Relaxed structures from a DFT study of a neutral Al atom on Si's site in clean Si(001)-2×1, strained by −1.5% in its plane

They can include metastable forms and reference structures, such as a clean host or a free molecule. Learned potentials proposed many of the starting structures, and made any amorphous part.

A slab (AlH32Si223, net moment 1 μB), relaxed in r2SCAN+rVV10 with the first 64 atoms held:
256
Lattice="15.1441 0 0 0 15.1441 0 0 0 32.5" pbc="T T F"
H 1.122 1.893 6
H 2.664 1.893 6
H 4.908 1.893 6
H 6.45 1.893 6
H 8.694 1.893 6
H 10.236 1.893 6
H 12.48 1.893 6
H 14.022 1.893 6
H 1.122 5.679 6
H 2.664 5.679 6
H 4.908 5.679 6
H 6.45 5.679 6
H 8.694 5.679 6
H 10.236 5.679 6
H 12.48 5.679 6
H 14.022 5.679 6
H 1.122 9.465 6
H 2.664 9.465 6
H 4.908 9.465 6
H 6.45 9.465 6
H 8.694 9.465 6
H 10.236 9.465 6
H 12.48 9.465 6
H 14.022 9.465 6
H 1.122 13.251 6
H 2.664 13.251 6
H 4.908 13.251 6
H 6.45 13.251 6
H 8.694 13.251 6
H 10.236 13.251 6
H 12.48 13.251 6
H 14.022 13.251 6
Si 0 1.893 6.98
Si 3.786 1.893 6.98
Si 7.572 1.893 6.98
Si 11.358 1.893 6.98
Si 0 5.679 6.98
Si 3.786 5.679 6.98
Si 7.572 5.679 6.98
Si 11.358 5.679 6.98
Si 0 9.465 6.98
Si 3.786 9.465 6.98
Si 7.572 9.465 6.98
Si 11.358 9.465 6.98
Si 0 13.251 6.98
Si 3.786 13.251 6.98
Si 7.572 13.251 6.98
Si 11.358 13.251 6.98
Si 0 0 8.354
Si 3.786 0 8.354
Si 7.572 0 8.354
Si 11.358 0 8.354
Si 0 3.786 8.354
Si 3.786 3.786 8.354
Si 7.572 3.786 8.354
Si 11.358 3.786 8.354
Si 0 7.572 8.354
Si 3.786 7.572 8.354
Si 7.572 7.572 8.354
Si 11.358 7.572 8.354
Si 0 11.358 8.354
Si 3.786 11.358 8.354
Si 7.572 11.358 8.354
Si 11.358 11.358 8.354
Si 1.893 0.004 9.723
Si 5.68 0 9.73
Si 9.465 0.001 9.723
Si 13.25 -0.001 9.73
Si 1.893 3.786 9.722
Si 5.679 3.785 9.729
Si 9.465 3.786 9.722
Si 13.25 3.785 9.729
Si 1.893 7.573 9.721
Si 5.68 7.571 9.729
Si 9.465 7.572 9.722
Si 13.251 7.572 9.729
Si 1.893 11.358 9.723
Si 5.679 11.357 9.73
Si 9.465 11.358 9.723
Si 13.251 11.357 9.73
Si 1.894 1.896 11.097
Si 5.682 1.893 11.107
Si 9.465 1.894 11.094
Si 13.248 1.893 11.107
Si 1.893 5.679 11.089
Si 5.681 5.679 11.105
Si 9.465 5.679 11.092
Si 13.249 5.679 11.105
Si 1.893 9.464 11.093
Si 5.68 9.463 11.106
Si 9.465 9.464 11.093
Si 13.25 9.463 11.106
Si 1.894 13.254 11.09
Si 5.681 13.25 11.107
Si 9.465 13.252 11.092
Si 13.25 13.25 11.107
Si 0.004 1.894 12.473
Si 3.783 1.895 12.475
Si 7.582 1.896 12.477
Si 11.348 1.897 12.478
Si 0.007 5.678 12.467
Si 3.778 5.679 12.467
Si 7.581 5.68 12.474
Si 11.348 5.68 12.473
Si 0.007 9.461 12.472
Si 3.779 9.461 12.472
Si 7.581 9.462 12.475
Si 11.349 9.463 12.475
Si 0.009 13.252 12.47
Si 3.778 13.253 12.471
Si 7.582 13.25 12.475
Si 11.348 13.251 12.475
Si 0.007 0 13.847
Si 3.772 0 13.848
Si 7.583 0.001 13.849
Si 11.339 0.001 13.848
Si 0.009 3.789 13.844
Si 3.784 3.792 13.846
Si 0.007 7.566 13.845
Si 3.772 7.566 13.846
Si 0.019 11.357 13.84
Si 3.775 11.358 13.841
Si 7.592 11.355 13.848
Si 11.347 11.356 13.849
Si 7.593 3.791 13.852
Si 11.344 3.792 13.853
Si 7.583 7.57 13.852
Si 11.339 7.571 13.851
Si 5.677 0.007 15.198
Si 13.245 0.007 15.196
Si 1.896 3.775 15.231
Si 5.69 3.805 15.201
Si 13.25 3.803 15.2
Si 1.889 7.556 15.241
Si 5.675 7.566 15.198
Si 13.246 7.569 15.196
Si 1.897 11.344 15.242
Si 5.681 11.359 15.187
Si 13.26 11.362 15.187
Si 1.889 15.135 15.245
Si 9.46 0.004 15.252
Si 9.469 3.802 15.261
Si 9.461 7.57 15.257
Si 9.47 11.349 15.255
Si 5.676 9.466 16.548
Si 13.257 9.469 16.546
Si 1.892 1.888 16.62
Si 5.679 1.909 16.555
Si 9.464 1.902 16.633
Si 13.247 1.906 16.554
Si 1.892 5.657 16.619
Si 5.702 5.688 16.587
Si 13.232 5.689 16.58
Si 1.893 9.447 16.625
Si 9.466 9.458 16.647
Si 1.891 13.235 16.625
Si 5.679 13.25 16.552
Si 9.466 13.249 16.63
Si 13.252 13.253 16.553
Si 9.464 5.691 16.663
Si 3.819 1.886 17.959
Si 7.531 1.928 17.967
Si 11.395 1.923 17.969
Si 15.107 1.887 17.957
Si 3.818 5.648 17.959
Si 7.551 5.723 18.028
Si 11.384 5.723 18.017
Si 15.11 5.654 17.96
Si 3.823 9.432 17.961
Si 7.519 9.449 17.966
Si 15.108 9.438 17.961
Si 11.415 9.455 17.965
Si 3.822 13.231 17.96
Si 15.106 13.232 17.964
Si 7.533 13.256 17.965
Si 11.398 13.26 17.966
Si 7.52 0.022 19.314
Si 11.441 0.021 19.325
Si 3.822 3.765 19.35
Si 15.061 3.768 19.344
Si 3.849 7.53 19.331
Si 15.133 7.539 19.332
Si 3.812 11.327 19.325
Si 7.477 11.346 19.326
Si 15.063 11.328 19.331
Si 11.41 11.354 19.324
Si 3.853 15.131 19.32
Si 15.111 15.134 19.322
Si 7.506 3.807 19.375
Si 11.381 3.811 19.364
Si 7.544 7.625 19.42
Si 11.452 7.623 19.406
Si 9.439 11.463 20.549
Si 9.477 0.114 20.55
Si 1.863 3.767 20.602
Si 1.923 7.546 20.598
Si 1.865 11.337 20.593
Si 1.914 15.132 20.589
Si 9.445 3.87 20.656
Si 5.651 3.757 20.841
Si 13.221 3.76 20.832
Si 5.67 7.5 20.809
Si 13.325 7.518 20.812
Al 9.512 7.748 20.838
Si 5.64 11.318 20.809
Si 13.227 11.321 20.821
Si 5.691 15.134 20.795
Si 13.287 15.137 20.803
Si 1.889 9.443 21.942
Si 1.886 13.236 21.934
Si 9.477 13.375 21.856
Si 1.89 1.872 21.952
Si 9.465 1.948 21.959
Si 1.893 5.659 21.956
Si 9.443 5.7 22.116
Si 5.678 1.85 22.243
Si 13.246 1.864 22.242
Si 5.594 9.394 22.189
Si 13.3 9.401 22.214
Si 5.622 13.227 22.18
Si 13.276 13.234 22.194
Si 5.693 5.629 22.279
Si 13.25 5.636 22.259
Si 9.493 9.948 22.304
Si 7.646 13.136 23.351
Si 11.249 13.305 23.37
Si 3.683 1.749 23.506
Si 11.254 1.701 23.505
Si 7.679 1.903 23.503
Si 0.096 1.981 23.506
Si 0.103 5.533 23.514
Si 3.682 5.757 23.511
Si 7.54 9.181 23.485
Si 3.656 9.311 23.52
Si 0.118 9.546 23.507
Si 0.1 13.119 23.491
Si 3.666 13.343 23.495
Si 7.643 5.362 23.617
Si 11.287 5.652 23.595
Si 11.384 9.103 23.561
Si 10.674 11.187 24.178
Si 2.789 11.332 24.239
Si 8.602 15.045 24.216
Si 0.991 15.121 24.241
Si 10.358 3.673 24.314
Si 2.79 3.752 24.253
Si 0.994 7.535 24.257
Si 8.521 7.335 24.414
Si 8.366 11.151 24.357
Si 0.58 3.753 25.01
Si 3.202 7.531 25.019
Si 0.579 11.34 24.994
Si 10.809 15.015 24.974
Si 3.202 15.115 25.007
Si 8.125 3.591 25.116
Si 10.784 7.425 25.087

A slab (AlH32Si223, net moment 1 μB), relaxed in r2SCAN+rVV10 with the first 64 atoms held:
256
Lattice="15.1441 0 0 0 15.1441 0 0 0 32.5" pbc="T T F"
H 1.122 1.893 6
H 2.664 1.893 6
H 4.908 1.893 6
H 6.45 1.893 6
H 8.694 1.893 6
H 10.236 1.893 6
H 12.48 1.893 6
H 14.022 1.893 6
H 1.122 5.679 6
H 2.664 5.679 6
H 4.908 5.679 6
H 6.45 5.679 6
H 8.694 5.679 6
H 10.236 5.679 6
H 12.48 5.679 6
H 14.022 5.679 6
H 1.122 9.465 6
H 2.664 9.465 6
H 4.908 9.465 6
H 6.45 9.465 6
H 8.694 9.465 6
H 10.236 9.465 6
H 12.48 9.465 6
H 14.022 9.465 6
H 1.122 13.251 6
H 2.664 13.251 6
H 4.908 13.251 6
H 6.45 13.251 6
H 8.694 13.251 6
H 10.236 13.251 6
H 12.48 13.251 6
H 14.022 13.251 6
Si 0 1.893 6.98
Si 3.786 1.893 6.98
Si 7.572 1.893 6.98
Si 11.358 1.893 6.98
Si 0 5.679 6.98
Si 3.786 5.679 6.98
Si 7.572 5.679 6.98
Si 11.358 5.679 6.98
Si 0 9.465 6.98
Si 3.786 9.465 6.98
Si 7.572 9.465 6.98
Si 11.358 9.465 6.98
Si 0 13.251 6.98
Si 3.786 13.251 6.98
Si 7.572 13.251 6.98
Si 11.358 13.251 6.98
Si 0 0 8.354
Si 3.786 0 8.354
Si 7.572 0 8.354
Si 11.358 0 8.354
Si 0 3.786 8.354
Si 3.786 3.786 8.354
Si 7.572 3.786 8.354
Si 11.358 3.786 8.354
Si 0 7.572 8.354
Si 3.786 7.572 8.354
Si 7.572 7.572 8.354
Si 11.358 7.572 8.354
Si 0 11.358 8.354
Si 3.786 11.358 8.354
Si 7.572 11.358 8.354
Si 11.358 11.358 8.354
Si 5.68 0.001 9.73
Si 9.465 -0.001 9.723
Si 13.25 0.001 9.73
Si 1.893 3.785 9.723
Si 5.68 3.787 9.73
Si 9.465 3.786 9.723
Si 13.251 3.787 9.73
Si 1.893 7.571 9.721
Si 5.679 7.573 9.729
Si 9.465 7.572 9.722
Si 13.25 7.573 9.729
Si 1.893 11.358 9.722
Si 5.68 11.359 9.729
Si 9.465 11.358 9.722
Si 13.251 11.359 9.729
Si 1.892 15.141 9.722
Si 1.893 1.889 11.091
Si 5.681 1.894 11.107
Si 9.465 1.892 11.093
Si 13.249 1.894 11.107
Si 1.893 5.679 11.093
Si 5.68 5.68 11.106
Si 9.465 5.679 11.093
Si 13.25 5.68 11.106
Si 1.894 9.465 11.09
Si 5.681 9.466 11.105
Si 9.465 9.465 11.092
Si 13.249 9.466 11.105
Si 1.892 13.249 11.095
Si 5.682 13.252 11.106
Si 9.465 13.25 11.093
Si 13.249 13.252 11.107
Si 0.008 1.892 12.471
Si 3.778 1.891 12.472
Si 7.582 1.893 12.476
Si 11.348 1.894 12.476
Si 0.006 5.682 12.473
Si 3.779 5.682 12.472
Si 7.581 5.68 12.475
Si 11.349 5.682 12.475
Si 0.008 9.466 12.468
Si 3.779 9.466 12.469
Si 7.582 9.464 12.473
Si 11.349 9.464 12.474
Si 0.003 13.25 12.475
Si 7.582 13.248 12.477
Si 11.348 13.249 12.476
Si 3.781 13.253 12.471
Si 0.015 0 13.848
Si 3.782 -0.001 13.849
Si 7.592 -0.001 13.849
Si 11.348 -0.001 13.849
Si 0.009 3.786 13.842
Si 3.766 3.786 13.84
Si 7.583 3.787 13.849
Si 11.338 3.789 13.849
Si 0.014 7.577 13.845
Si 3.78 7.576 13.846
Si 0.001 11.354 13.846
Si 3.774 11.359 13.842
Si 7.591 7.573 13.85
Si 11.347 7.574 13.851
Si 7.585 11.353 13.852
Si 11.337 11.355 13.851
Si 1.9 0.01 15.245
Si 1.888 3.8 15.242
Si 5.669 3.779 15.187
Si 13.247 3.783 15.189
Si 1.897 7.588 15.241
Si 5.685 7.572 15.196
Si 13.255 7.576 15.197
Si 5.677 11.348 15.196
Si 13.24 11.341 15.201
Si 1.889 11.371 15.231
Si 5.69 15.134 15.201
Si 13.254 15.137 15.199
Si 9.46 3.794 15.256
Si 9.469 7.573 15.255
Si 9.461 11.345 15.259
Si 9.471 15.14 15.253
Si 5.675 5.67 16.547
Si 13.253 5.677 16.548
Si 1.897 1.909 16.625
Si 5.681 1.889 16.556
Si 9.465 1.895 16.632
Si 13.25 1.891 16.555
Si 1.891 5.698 16.625
Si 9.462 5.686 16.647
Si 1.893 9.488 16.617
Si 5.689 9.46 16.569
Si 13.228 9.456 16.582
Si 5.69 13.236 16.563
Si 9.468 13.243 16.635
Si 13.253 13.236 16.557
Si 1.895 13.259 16.622
Si 9.465 9.455 16.657
Si 3.826 1.913 17.965
Si 7.536 1.882 17.97
Si 11.396 1.886 17.97
Si 15.11 1.912 17.959
Si 3.821 5.706 17.959
Si 7.516 5.684 17.968
Si 11.409 5.695 17.967
Si 15.105 5.712 17.962
Si 7.536 9.43 17.998
Si 11.379 9.421 18.021
Si 3.818 9.491 17.958
Si 15.11 9.497 17.956
Si 7.545 13.219 17.983
Si 11.4 13.22 17.969
Si 3.825 13.259 17.959
Si 15.112 13.263 17.962
Si 3.82 0.011 19.324
Si 15.074 0.018 19.327
Si 3.869 3.817 19.331
Si 7.53 3.785 19.334
Si 11.454 3.797 19.327
Si 15.121 3.814 19.323
Si 3.79 7.606 19.33
Si 15.072 7.617 19.33
Si 3.873 11.378 19.344
Si 15.114 11.38 19.346
Si 7.496 15.125 19.337
Si 11.406 15.12 19.325
Si 7.456 7.537 19.379
Si 11.374 7.523 19.416
Si 7.559 11.322 19.372
Si 11.434 11.335 19.369
Si 1.872 0.012 20.591
Si 9.501 3.666 20.563
Si 1.923 3.804 20.591
Si 1.855 7.596 20.595
Si 1.926 11.375 20.602
Si 9.455 15.018 20.575
Si 9.506 11.246 20.658
Si 5.644 0.011 20.807
Si 13.235 0.018 20.806
Si 5.706 3.823 20.821
Si 13.295 3.822 20.805
Al 9.383 7.376 20.802
Si 5.599 7.628 20.807
Si 13.248 7.644 20.806
Si 5.713 11.386 20.833
Si 13.287 11.393 20.837
Si 9.47 1.759 21.892
Si 1.902 1.909 21.937
Si 1.893 5.699 21.939
Si 1.889 9.483 21.954
Si 9.466 13.164 21.972
Si 1.896 13.27 21.952
Si 9.483 9.403 22.128
Si 5.657 1.916 22.197
Si 13.295 1.925 22.196
Si 5.631 5.746 22.208
Si 13.329 5.748 22.178
Si 5.684 13.283 22.243
Si 13.252 13.295 22.245
Si 9.423 5.24 22.255
Si 5.671 9.509 22.256
Si 13.235 9.522 22.271
Si 7.68 1.862 23.378
Si 11.29 2.054 23.408
Si 11.369 5.896 23.445
Si 0.119 1.807 23.493
Si 3.688 2.033 23.494
Si 3.667 5.602 23.5
Si 0.121 5.833 23.513
Si 0.1 9.392 23.509
Si 3.678 9.616 23.515
Si 3.688 13.169 23.505
Si 11.252 13.249 23.506
Si 0.104 13.399 23.507
Si 7.671 13.456 23.514
Si 7.539 6.033 23.564
Si 7.633 9.507 23.591
Si 11.308 9.814 23.643
Si 2.797 0.03 24.242
Si 10.344 0.118 24.21
Si 0.997 3.818 24.238
Si 8.307 3.972 24.156
Si 10.351 7.822 24.214
Si 2.787 7.613 24.251
Si 0.992 11.396 24.255
Si 8.565 11.487 24.318
Si 10.614 3.991 24.555
Si 0.587 0.035 25.005
Si 8.137 0.144 24.971
Si 3.207 3.814 24.993
Si 0.577 7.614 25.012
Si 3.202 11.396 25.009
Si 8.156 7.726 25.071
Si 10.794 11.573 25.141

A slab (AlH32Si223, net moment 1 μB), relaxed in r2SCAN+rVV10 with the first 64 atoms held:
256
Lattice="15.1441 0 0 0 15.1441 0 0 0 32.5" pbc="T T F"
H 1.122 1.893 6
H 2.664 1.893 6
H 4.908 1.893 6
H 6.45 1.893 6
H 8.694 1.893 6
H 10.236 1.893 6
H 12.48 1.893 6
H 14.022 1.893 6
H 1.122 5.679 6
H 2.664 5.679 6
H 4.908 5.679 6
H 6.45 5.679 6
H 8.694 5.679 6
H 10.236 5.679 6
H 12.48 5.679 6
H 14.022 5.679 6
H 1.122 9.465 6
H 2.664 9.465 6
H 4.908 9.465 6
H 6.45 9.465 6
H 8.694 9.465 6
H 10.236 9.465 6
H 12.48 9.465 6
H 14.022 9.465 6
H 1.122 13.251 6
H 2.664 13.251 6
H 4.908 13.251 6
H 6.45 13.251 6
H 8.694 13.251 6
H 10.236 13.251 6
H 12.48 13.251 6
H 14.022 13.251 6
Si 0 1.893 6.98
Si 3.786 1.893 6.98
Si 7.572 1.893 6.98
Si 11.358 1.893 6.98
Si 0 5.679 6.98
Si 3.786 5.679 6.98
Si 7.572 5.679 6.98
Si 11.358 5.679 6.98
Si 0 9.465 6.98
Si 3.786 9.465 6.98
Si 7.572 9.465 6.98
Si 11.358 9.465 6.98
Si 0 13.251 6.98
Si 3.786 13.251 6.98
Si 7.572 13.251 6.98
Si 11.358 13.251 6.98
Si 0 0 8.354
Si 3.786 0 8.354
Si 7.572 0 8.354
Si 11.358 0 8.354
Si 0 3.786 8.354
Si 3.786 3.786 8.354
Si 7.572 3.786 8.354
Si 11.358 3.786 8.354
Si 0 7.572 8.354
Si 3.786 7.572 8.354
Si 7.572 7.572 8.354
Si 11.358 7.572 8.354
Si 0 11.358 8.354
Si 3.786 11.358 8.354
Si 7.572 11.358 8.354
Si 11.358 11.358 8.354
Si 5.679 0 9.73
Si 1.893 3.786 9.723
Si 5.679 3.786 9.731
Si 9.466 3.785 9.723
Si 13.252 3.784 9.73
Si 1.892 7.572 9.723
Si 5.678 7.572 9.731
Si 9.465 7.571 9.724
Si 13.252 7.571 9.73
Si 1.891 11.362 9.72
Si 5.679 11.359 9.73
Si 9.465 11.358 9.723
Si 13.253 11.36 9.728
Si 1.892 15.142 9.721
Si 9.465 15.143 9.723
Si 13.253 15.139 9.728
Si 1.891 1.89 11.09
Si 5.681 1.892 11.108
Si 9.466 1.891 11.094
Si 13.258 1.886 11.101
Si 1.892 5.679 11.093
Si 5.679 5.679 11.108
Si 9.465 5.678 11.094
Si 13.252 5.678 11.107
Si 1.885 9.471 11.086
Si 5.677 9.467 11.107
Si 9.462 9.466 11.094
Si 13.253 9.468 11.102
Si 13.249 13.25 11.11
Si 1.892 13.252 11.096
Si 5.678 13.252 11.11
Si 9.463 13.251 11.097
Si 0.01 1.889 12.476
Si 3.775 1.89 12.469
Si 7.582 1.894 12.477
Si 11.36 1.882 12.463
Si 0.009 5.676 12.478
Si 3.777 5.68 12.476
Si 7.58 5.677 12.477
Si 11.352 5.676 12.474
Si 0.006 9.463 12.476
Si 3.767 9.476 12.463
Si 7.577 9.461 12.477
Si 11.355 9.469 12.466
Si 0.006 13.248 12.477
Si 11.347 13.248 12.479
Si 3.777 13.255 12.478
Si 7.578 13.25 12.479
Si 3.767 3.78 13.842
Si 11.351 3.769 13.833
Si 3.762 7.589 13.832
Si 11.351 7.58 13.836
Si 3.777 0.004 13.854
Si 7.587 0.002 13.855
Si 11.346 -0.001 13.853
Si 0.013 3.781 13.852
Si 7.584 3.786 13.856
Si 0.014 7.569 13.853
Si 7.586 7.57 13.854
Si 0.004 11.355 13.853
Si 3.764 11.361 13.851
Si 7.575 11.355 13.854
Si 11.334 11.354 13.853
Si 0.017 15.141 13.853
Si 5.683 0.009 15.207
Si 5.667 3.79 15.194
Si 9.484 3.78 15.235
Si 13.248 3.78 15.198
Si 5.66 7.577 15.18
Si 9.482 7.564 15.238
Si 13.251 7.564 15.199
Si 5.668 11.358 15.203
Si 13.241 11.351 15.201
Si 13.255 15.139 15.2
Si 1.897 -0.001 15.255
Si 9.467 0.001 15.258
Si 1.893 3.785 15.255
Si 1.897 7.568 15.255
Si 9.453 11.348 15.258
Si 1.884 11.356 15.254
Si 5.636 5.695 16.526
Si 1.894 1.892 16.642
Si 5.683 1.905 16.574
Si 9.458 1.899 16.643
Si 13.25 1.888 16.565
Si 1.891 5.676 16.645
Si 9.505 5.671 16.599
Si 13.263 5.671 16.567
Si 9.45 9.449 16.641
Si 1.887 9.462 16.64
Si 5.67 9.461 16.564
Si 13.242 9.456 16.564
Si 1.889 13.249 16.64
Si 9.457 13.247 16.639
Si 13.246 13.246 16.565
Si 5.674 13.255 16.568
Si 3.825 1.895 17.981
Si 7.533 1.889 17.996
Si 11.392 1.886 17.975
Si 15.106 1.89 17.977
Si 3.823 5.675 17.973
Al 7.542 5.67 17.994
Si 11.406 5.663 17.961
Si 15.11 5.674 17.979
Si 3.818 9.46 17.98
Si 7.52 9.461 17.987
Si 11.383 9.452 17.974
Si 15.098 9.458 17.975
Si 3.82 13.248 17.98
Si 11.389 13.241 17.976
Si 15.101 13.249 17.978
Si 7.529 13.25 17.982
Si 11.37 7.555 19.344
Si 11.43 11.345 19.349
Si 7.522 11.359 19.349
Si 15.102 11.352 19.347
Si 11.384 15.136 19.348
Si 3.815 0 19.352
Si 7.537 3.737 19.423
Si 3.878 3.786 19.36
Si 11.434 3.779 19.352
Si 15.112 3.781 19.354
Si 3.811 7.566 19.354
Si 7.445 7.624 19.416
Si 15.051 7.566 19.354
Si 3.859 11.353 19.355
Si 7.481 15.138 19.358
Si 15.057 15.142 19.354
Si 9.503 3.737 20.639
Si 1.925 3.782 20.612
Si 1.856 7.57 20.612
Si 9.419 7.552 20.616
Si 9.479 11.332 20.603
Si 1.91 11.353 20.61
Si 1.861 15.143 20.612
Si 9.432 15.129 20.612
Si 13.278 3.777 20.835
Si 13.201 7.561 20.83
Si 5.699 11.35 20.845
Si 13.272 11.349 20.831
Si 5.638 15.142 20.845
Si 13.211 15.14 20.834
Si 5.703 3.758 20.872
Si 5.617 7.587 20.874
Si 9.447 13.228 21.949
Si 1.893 1.89 21.968
Si 9.486 1.855 22
Si 1.886 5.676 21.963
Si 9.456 5.653 21.964
Si 9.459 9.45 21.971
Si 1.883 9.463 21.967
Si 1.88 13.247 21.959
Si 13.241 5.671 22.247
Si 13.243 9.455 22.244
Si 13.241 13.243 22.239
Si 5.658 1.877 22.286
Si 13.247 1.886 22.253
Si 5.667 5.672 22.265
Si 5.642 9.471 22.284
Si 5.659 13.247 22.256
Si 0.096 1.771 23.514
Si 7.668 1.761 23.529
Si 3.669 1.991 23.546
Si 3.673 5.567 23.527
Si 11.25 5.558 23.518
Si 0.09 5.781 23.511
Si 7.666 5.768 23.524
Si 0.087 9.341 23.515
Si 7.655 9.333 23.52
Si 3.655 9.588 23.545
Si 11.258 9.562 23.516
Si 3.662 13.135 23.523
Si 11.244 13.148 23.492
Si 7.66 13.35 23.509
Si 0.085 13.353 23.507
Si 11.278 1.997 23.559
Si 8.539 11.342 24.248
Si 10.371 0.004 24.273
Si 0.973 3.777 24.263
Si 8.562 3.767 24.267
Si 2.776 7.57 24.268
Si 10.362 7.561 24.261
Si 0.966 11.35 24.261
Si 2.765 15.135 24.273
Si 3.181 3.786 25.021
Si 10.774 3.789 25.03
Si 0.561 7.561 25.011
Si 8.151 7.556 25.013
Si 3.169 11.367 25.036
Si 10.757 11.361 24.969
Si 0.551 15.13 25.012
Si 8.152 15.121 25.019
